Computed values

| Compound | Space group | Case | Functional | Remark | Result |
|---|---|---|---|---|---|
| Ge(100) 2×1 with both atoms of every dimer bearing one H, and F in place of 4.7 H per nm² | - | reaction H(surface) + HF(g) → F(surface) + H2(g), 1.28 nm² cell | RPA@PBEsol//r²SCAN+rVV10 | r2SCAN+rVV10 missed its lab check on metals | average reaction energy from zero to this coverage -0.26 eV |
| 4H-SiC | - | carbon-on-silicon antisite neighboring fluorine replacing carbon, on the hexagonal site of Si and the quasi-cubic site of C, net spin 1 μB at charge 0 and 0 μB at charge -1 | HISS + one-dimensional multiphonon theory with HSE06 coupling | from an extrapolated curve; other routes probably dominate; such values missed their lab check badly, and real capture can be far faster | direct NMP hole capture cross section, 300 K, charge state -1 1.1e-24 cm² |
| Ti diffusion along the coincidence interface of Ru(0001) with two sheets of graphene | - | matched at 13:16 surface cells, rotated by 13.9°, graphene strained by -1% and -1% | RPBE+D4 | the same calculation in r2SCAN missed its lab check; an idealized interface; its electronic state is unsure; its dispersion energy is unsure | relative stability of substitutional Ti (energy above the lowest-energy Ti state there) 0.00 eV; relative energy of the substitutional Ti–vacancy pair on Ru sites, referenced to the most stable Ti state there 1.43 eV |
| GaSb (F-43m) with Si replacing 1.56% of the Ga atoms (2.7×10²⁰ cm⁻³) | - | periodic array of neutral dopants, at the undoped r2SCAN+rVV10 lattice, no spin-orbit coupling | LAK on r²SCAN geometries | the same calculation in HSE06 missed its lab check | calculated ΔEg on doping (host-like band edges) -0.090 eV |
| β-Si3N4(0001) with 6.0 × 10¹⁴ NH2/cm² and 6.0 × 10¹⁴ NH/cm² | - | etch step (*N)SnF3 + HF(g) → *NH + SnF4(g) (HF breaking the last Sn-N back bond; once the site has reacted with 2 HF; Sn in place of the reacting Si atom; the site also has a dative bond to *NH; the site also has a dative bond to *NH2), 1.50 nm² cell | transition-state theory on r²SCAN+rVV10 | this method missed its lab check on barriers; the products lie above the transition state | base-10 logarithm of the first-order rate constant in s⁻¹ for reaction of the adsorbed reactant at 25 °C -8.4; base-10 logarithm of the first-order rate constant in s⁻¹ for reaction of the adsorbed reactant at 250 °C 0.7; base-10 logarithm of the first-order rate constant in s⁻¹ for reaction of the adsorbed reactant at 600 °C 5.5 |
| reaction Al(CH3)3* → Al(CH3)2* + CH3* on Al/Sc-terminated Al3Sc(111) precovered with 2.5 Me-amd per nm² | - | 2.03 nm² cell, Me-amd: N,N'-dimethylacetamidinate | RPBE//rev-vdW-DF2 | the barrier may be too high, as the path starts above the reactants' lowest state; the surface itself rearranges; the layer rearranges into a higher form than its reference, and a lower one may exist; the top lies below the separated reactants or products | reverse activation barrier from the separately adsorbed products -0.48 eV; transition-state energy relative to the gas-phase reactant 0.75 eV |
| Y,Cl-codoped polar orthorhombic ZrO2 (Pca2₁) with Y on 6.25% of cation sites and Cl on 3.12% of anion sites | - | stress-free, one quasi-random Zr30Y2O62Cl2 cell | DFT-r2SCAN | not checked against measurements | calculated electronic band gap (counting any defect levels) 4.3 eV |
| reaction Si2H6* → 2 SiH3* on Si-terminated IrSi(011) (axes b < a < c) precovered with 5.1 F per nm² | - | 1.57 nm² cell | RPBE//rev-vdW-DF2 | only an estimate, as no saddle converged; the clean surface's value is doubtful; further bonds break past the saddle | ETS(covered) − ETS(clean), both relative to the gas phase -0.27 eV |
| polar orthorhombic (Pca21) Hf0.5Zr0.5O2 with Ti on 12.5% of the cation sites | - | (111) film at +2% biaxial strain, one quasi-random Hf14Zr14Ti4O64 cell | DFT (LDA) | not checked against measurements | orientationally averaged static dielectric constant, clamped cell 31.3; clamped out-of-plane dielectric constant of the film (static) 27.8; average high-frequency dielectric constant ε∞ 5.59; static dielectric tensor component ε11 at fixed strain, with 1 along the long axis a 25.2; static dielectric tensor component ε22 at constant strain 34.6; κ along the polar axis c (static, fixed strain) 34.2 |
| monoclinic HfO2 | - | silicon replacing hafnium neighboring a copper interstitial, charge 0, spin 1/2, about C1 symmetry, nucleus: O with 1 Cu at 2.02 Å and 3 Hf at 2.13 to 2.22 Å, 2.02 Å from the atom with the most spin | DFT-HSE06 | - | ¹⁷O isotropic hyperfine coupling constant -38.4 MHz; anisotropic part b of the ¹⁷O hyperfine interaction (A∥ = a_iso + 2b) -8.79 MHz; electric quadrupole interaction constant eQV_zz/h of O-17 -1.29 MHz; asymmetry parameter η 0.66; spin-up minus spin-down electron count in the atom's Voronoi cell 0.054 electrons; s-orbital spin population in the atom's PAW sphere 0.004 electrons |
| h-BN | P63/mmc | aluminum replacing boron, at the measured lattice, charge -1, spin 1/2, about Cs symmetry, nucleus: N with 3 B at 1.44 to 1.50 Å, 1.5 Å from the atom with the most spin | DD-PBE0 on HSE06 geometries | this charge is never the stable one | isotropic ¹⁴N hfcc 25.9 MHz; dipolar hyperfine coupling T of ¹⁴N (A∥ = A_iso + 2T) 4.03 MHz; ¹⁴N nuclear quadrupole coupling constant 0.77 MHz; spin-up minus spin-down electron count in the atom's Voronoi cell 0.083 electrons |
| a-InZnO (In:Zn = 2:1) | - | O atom (neighbours In at 2.21 Å (which has 5 O), In at 2.29 Å (5 O), In at 2.31 Å (5 O), In at 2.39 Å (5 O); 1.84 Å from the defect) at an O vacancy (charge +2; the missing O was bonded to 4 In and 1 Zn; nearest metals In at 2.3 Å, In at 2.3 Å, Zn at 2.4 Å, In at 2.4 Å and In at 2.5 Å) | HSE06 on r²SCAN geometries | such values missed their lab check; a learned potential made the glass | ¹⁷O C_Q -1.77 MHz; electric field gradient asymmetry parameter 0.75 |
| Si(001)-2×1 surface with a single subsurface Ge atom beneath the reactive site, otherwise clean | - | reaction SiH3* → SiH2* + H* (decomposition of an adsorbed fragment; the group's H moves to a surface Si atom that is three or more bonds from its site) at the two atoms of one dimer (Si-SiH3 and Si-H), 2.36 nm² cell | transition-state theory on RPBE//r²SCAN+rVV10 | r2SCAN+rVV10 missed its lab check on barriers; a bare dimer is flat rather than buckled in some state; a spin crossing wasn't calculated; a structure isn't fully relaxed | log₁₀ of the first-order rate constant for barrier crossing at 400 °C, in s⁻¹ 4.5; log₁₀ of the first-order rate constant for barrier crossing at 600 °C, in s⁻¹ 6.4; log₁₀ of the first-order rate constant for barrier crossing at 800 °C, in s⁻¹ 7.5; log₁₀ of the first-order rate constant for barrier crossing at 1000 °C, in s⁻¹ 8.4 |
| amorphous In-Ga-Zn oxide (In:Ga:Zn = 4:1:1) | - | O atom (bonded to 1 In, 1 Ga and 1 Zn; 3.03 Å from the defect) at an O vacancy holding one H (charge -1; as H on metal; the missing O was bonded to 2 In, 1 Ga and 1 Zn; nearest metals Zn at 2.0 Å, In at 2.2 Å, In at 2.3 Å, Ga at 2.5 Å and Ga at 3.3 Å) | DFT-r2SCAN | not checked against measurements; a learned potential made the glass; it may ionize in a larger cell; metals trap two of the electrons, and in HSE06 such forms are almost never as stable as charge +1; without the cell's charged background, about 0.2 eV higher per unit of positive charge; with the core hole its sign may differ | initial-state ΔBE(O 1s) vs. the O mean in the defect-free film -0.34 eV; ΔEB(O 1s, initial state) with respect to the same site in the defect-free cell -0.19 eV |
| GaF3(01-12) at its sixfold site | - | reaction Ga* + F* + Zn(C2H5)2(g) → Ga(C2H5)* + ZnF(C2H5)(g) at a top Ga atom (originally bonded to 6 F), 2.01 nm² cell | HSE06-D3(BJ)//r²SCAN+rVV10 | not checked against measurements; a state may be metastable | energy change on ligand uptake -0.52 eV |
| amorphous In-Zn oxide (In:Zn = 1:5) | - | Zn atom (bonded to 4 O at 1.91 to 2.05 Å) (the lower in coupling of 2 such), defect-free, quenched sample 4 | HSE06 on r²SCAN geometries | such values missed their lab check; a learned potential made the glass | QCC C_Q for Zn-67 20.4 MHz |
| oxygen vacancy (V_O) close to the interface between amorphous ZrO2 and amorphous SiO2 | - | 4.7 Å into the amorphous ZrO2 from interface 2, at a site bonded to 2 Zr | DFT-HSE06 | one site in one model; shallow levels aren't counted; includes a wider rearrangement of the stack; a lower structure may be missing | stable charge state at the VBM of amorphous ZrO2 2 e; stable charge state at the CBM of amorphous ZrO2 0.00 e |
| bare α-quartz SiO2(0001), closed by siloxane bridges | - | N atom (in C9H24HfN3; bonded to 2 C and Hf; one of 3 alike) of the adsorbed product of the step Hf(NEtMe)4 → Hf(NEtMe)3* + NEtMe*, coverage 0.70 per nm² | r²SCAN on r²SCAN+rVV10 geometries | the product may have lower forms | atoms-in-molecules (AIM) charge on N in the ground state -1.32 e; Bader charge of N with the core hole (hole charge included) -1.20 e; screening electrons gained by the adsorbate with the core hole (Bader count, which overstates charge transfer) 0.11; difference between the highest and lowest initial-state N 1s shifts of like atoms 0.09 eV |
| aqueous [WO2(H2PO4)2(OH)(H2O)]⁻ | - | distorted octahedral, singlet, ligand bound by 2 phosphoryl O, protonated at phosphoryl O ×4; ligand, in any protonation state: phosphate | B3LYP-D4/C-PCM with no outer waters | - | shortest W–O(phosphoryl) bond length 2.029 Å; longest ligand W–O(phosphoryl) bond distance 2.141 Å; shortest W–oxo bond length 1.732 Å; r_max(W=O) 1.737 Å; W–OH bond length 1.928 Å; W–OH2 bond length 2.432 Å |
| dissociation of adsorbed SiCl2F2 into SiCl2F* and F* on the Ru/Si-terminated (110) surface of CsCl-type RuSi at a F precoverage of 12.3 nm⁻² | - | 0.97 nm² cell | harmonic transition-state theory on optB88-vdW//rev-vdW-DF2 | the same calculation in rev-vdW-DF2 missed its lab check on clean surfaces' barriers; the layer has a lower arrangement that the search missed; the surface itself rearranges; counts from the reactant's rearranged layer; may include a further rebuilding of the surface; only an estimate, as no saddle converged | log10 of the reactive uptake coefficient at 300 °C, excluding site blocking by the layer -20.5 |
| AlAs(110) (clean surface) | - | reaction Si2H6(g) → SiH3* + SiH3* (dissociative adsorption; SiH3 goes to the Al atom and SiH3 to the As atom) at two bonded surface atoms (bare Al and bare As), 1.36 nm² cell | RPBE//r²SCAN+rVV10 | not checked against measurements | adsorption energy prior to reaction (negative values indicate binding) 0.09 eV; reaction energy relative to the separated reactants -0.12 eV |
| surface reaction Al(CH3)2Cl* → Al(CH3)2* + Cl* on aluminum-terminated Al3Ta(110) precovered with 8.6 CH3O/nm² | - | 1.4 nm² cell | RPBE//rev-vdW-DF2 | the layer has a lower arrangement that the search missed; the saddle has no imaginary mode on a rigid slab; the surface itself rearranges; the layer rearranges into a higher form than its reference, and a lower one may exist | transition-state energy relative to the gas-phase reactant 4.03 eV |
| clean (101) face of TiO2 in the anatase structure | - | O atom (bonded to C; one of 4 alike) of intact adsorbed Mo(CO)6, coverage 0.86 per nm² | r²SCAN on r²SCAN+rVV10 geometries | - | atoms-in-molecules (AIM) charge on O in the ground state -1.16 e; Bader charge of O with the core hole (hole charge included) -0.70 e; screening electrons gained by the adsorbate with the core hole (Bader count, which overstates charge transfer) 0.07; difference between the highest and lowest initial-state O 1s shifts of like atoms 0.09 eV |
| O interstitial near the amorphous HfO2/amorphous InGa3Zn2O8 interface | - | 3.4 Å into the amorphous HfO2 from interface 2, bonded to 2 Hf + 1 O at charge +2, bonded to 3 Hf at charge -2 | DFT-HSE06 | one site in one model; a metastable level; the defect moves or rebonds away from this site; its depth differs with its charge; this method missed its lab check | vertical transition level relative to the a-InGa3Zn2O8 valence band maximum, q = -1 → -2 2.96 eV; lattice relaxation energy following the vertical -1 → -2 transition 1.72 eV; ΔQ (-1/-2) 4.8 amu^½ Å |